Computed values

hcp Ru (101̄2)[12̄10] symmetric tilt grain boundary containing In, most stable solute configuration, Γ = 1/0.69 atoms/nm² | DFT-r2SCAN | r_min(In–Ru) measured from the solute: 2.66 Å | net Bader charge of the In solute: 0.60 e | Voronoi volume VV of solute In: 16.0 Å3